According to r²SCAN, InHfH (P6̄m2) has an atomic volume of 15.8 Å³ per atom.
At the r²SCAN level, IrNiTi₂ (Fm3̄m) shows an atomic volume of 14.2 Å³ per atom.
At the r²SCAN level, Ga₂Pt₄Ca₃ (C2/m) shows an atomic volume of 21.0 Å³ per atom.
According to r2SCAN+U, Cu₂K₄Cs₂O₅ (C2) has an atomic volume of 20.6 Å³ per atom.